{"formula": "hexagonal TiVMo2N4", "sg": "P-6m2", "case": "2 + 2 superlattice", "xc": "PBEsol", "formation enthalpy [eV/atom]": -1.1}